formula & symmetry & system & theory & remark & result \\
\hline
Pb2ZrTiO6 & P4mm & -1% biaxial strain in the (100) plane & GLLB-SC & - & directional harmonic mean hole mass ⟨1/mh*⟩⁻¹ 0.619 mₑ \\
cubic cesium thallium trichloride & Fm-3m, #225 & +3% strain along the [111] axis, no transverse cell relaxation & LDA & - & directional harmonic mean hole mass ⟨1/mh*⟩⁻¹ 0.520 mₑ; total energy per atom referenced to zero strain 1.812 meV/atom; uniaxial tensile stress (negative in compression) 0.624 GPa \\
Sc7InN8 & Cmmm & - & PW91 & doubtful: the gap is so narrow that the bands may be inverted & directional harmonic mean hole mass ⟨1/mh*⟩⁻¹ 0.384 mₑ \\
Li6CdCl8 & Fm-3m & - & RPBE & doubtful & directional harmonic mean hole mass ⟨1/mh*⟩⁻¹ 1.832 mₑ \\
monoclinic MgO6Zn5 & Cm, #8 & -1% uniaxial strain parallel to [100] & GGA-PBEsol & - & directional harmonic mean hole mass ⟨1/mh*⟩⁻¹ 0.577 mₑ; total energy per atom referenced to zero strain 0.467 meV/atom; uniaxial tensile stress (negative in compression) -1.143 GPa \\
CdCl2 & - & sheet & LDA & doubtful & directional harmonic mean hole mass ⟨1/mh*⟩⁻¹ 1.062 mₑ \\
TiSiO4 & P2 & +1% biaxial strain in the (010) plane & GGA-PBE & doubtful & directional harmonic mean hole mass ⟨1/mh*⟩⁻¹ 2.132 mₑ \\
monoclinic BInN2 & Cm, #8 & - & GGA-PBEsol & - & directional harmonic mean hole mass ⟨1/mh*⟩⁻¹ 0.366 mₑ \\
tetragonal barium dioxide & - & +1.5% uniaxial strain parallel to [110] & r²SCAN & - & directional harmonic mean hole mass ⟨1/mh*⟩⁻¹ 2.786 mₑ; total energy per atom referenced to zero strain 1.460 meV/atom; uniaxial tensile stress (negative in compression) 1.831 GPa \\
orthorhombic ordered Mo0.75W0.25S2 & Pmm2, #25 & - & GGA-PBE & - & directional harmonic mean hole mass ⟨1/mh*⟩⁻¹ 0.700 mₑ \\
cubic MnO6Sr2Ti & Fm-3m, #225 & biaxially strained by -1.2% in the (001) plane & LDA & doubtful: the cell may not be fully relaxed & directional harmonic mean hole mass ⟨1/mh*⟩⁻¹ 2.613 mₑ; total energy per atom referenced to zero strain 4.618 meV/atom; mean in-plane stress σ∥ (positive = tensile) -5.415 GPa \\
trigonal Bi4GeTe7 & P-3m1, #164 & - & LDA & - & directional harmonic mean hole mass ⟨1/mh*⟩⁻¹ 0.081 mₑ \\
orthorhombic HgI2NSb & Amm2, #38 & - & rev-vdW-DF2 & - & directional harmonic mean hole mass ⟨1/mh*⟩⁻¹ 0.955 mₑ \\
rhombohedral AgBS2 & R3m, #160 & - & SCAN & - & directional harmonic mean hole mass ⟨1/mh*⟩⁻¹ 0.689 mₑ \\
HfTiO4 & Pmc21 & - & r²SCAN & - & directional harmonic mean hole mass ⟨1/mh*⟩⁻¹ 3.739 mₑ \\
W4S5Se3 & P3m1 & - & AM05 & - & directional harmonic mean hole mass ⟨1/mh*⟩⁻¹ 0.833 mₑ \\